Calculations on PbCdSSe (P3m1) with DFT (PBEsol) yield an electron effective mass m* of 0.22 m_e.

With SCAN, we obtain for Pb2HfSnO6 (Fm-3m) an electron effective mass m* of 0.29 m_e.

With DFT (PBEsol), we obtain for In2Ga3Al3N8 (Pm) (-3% biaxial strain in the (001) plane, other dimensions held) an electron effective mass m* of 0.21 m_e.

Calculations on ZnAl6SnN8 (Pm) with DFT (PBE) yield an electron effective mass m* of 0.26 m_e.

With RPBE, we obtain for Ga2AlN3 (P63mc) an electron effective mass m* of 0.22 m_e.

Calculations on Ba2ZrSnO6 (Fm-3m) (uniaxially strained by +0.75% along [111]) with RPBE yield an electron effective mass m* of 0.45 m_e.

With r²SCAN+rVV10, we obtain for orthorhombic ZnSiN2 (Pna21) (uniaxially strained by +1% along [100]) an electron effective mass m* of 0.34 m_e.

With DFT (PBE), we obtain for BaSrCaMgSi2O8 (P3m1) (uniaxially strained by -3% along [0001]) an electron effective mass m* of 0.43 m_e.

With SCAN, we obtain for a sheet of HfPtS2Se2 (+0.8% biaxial strain in its plane) an electron effective mass m* of 0.39 m_e.

Calculations on Li2SiO3 (Cmc21) (-2.4% biaxial strain in the (100) plane) with r2SCAN meta-GGA yield an electron effective mass m* of 0.56 m_e.

Calculations on RbBe2BO3F2 (R32) (-3% uniaxial strain along [0001]) with mBJ yield an electron effective mass m* of 0.64 m_e.

Calculations on Mg4SSe2Te (P3m1) with DFT (PBEsol) yield an electron effective mass m* of 0.21 m_e.

With r2SCAN meta-GGA, we obtain for TaVNb2O10 (Cm) (10 GPa) an electron effective mass m* of 0.78 m_e.

Calculations on Sn3PtSe8 (C2/m) (under biaxial strain of -1% in the (001) plane) with rev-vdW-DF2 yield an electron effective mass m* of 0.31 m_e.

With DFT (PBE), we obtain for Mg3N2O8 (P21/c) (uniaxially strained by +2% along [001]) an electron effective mass m* of 0.50 m_e.

With DFT (PBE), we obtain for cubic K2SiF6 (Fm-3m) an electron effective mass m* of 0.58 m_e.

With GLLB-SC, we obtain for Al2Te3 (R3) an electron effective mass m* of 0.31 m_e.

With DFT (PBE), we obtain for ordered Sc0.75In0.25N (C2/m) an electron effective mass m* of 0.48 m_e.

With r2SCAN meta-GGA, we obtain for WGeSi2O8 (P3m1) an electron effective mass m* of 1.68 m_e.

Calculations on SnGe4SeTe4 (Cm) (under biaxial strain of -1% in the (010) plane) with r2SCAN meta-GGA yield an electron effective mass m* of 0.25 m_e.

Calculations on CdAlS2Cl (P2/m) with WC yield an electron effective mass m* of 0.24 m_e.

With PBE+D3(BJ), we obtain for ordered MoS0.25Se1.75 (Cm) (2 GPa) (remark: doubtful) an electron effective mass m* of 0.49 m_e.

With PW91, we obtain for ScYAlN3 (I4mm) an electron effective mass m* of 0.20 m_e.

Calculations on In3Li5O4 (Pm) with DFT (PBE) yield an electron effective mass m* of 0.68 m_e.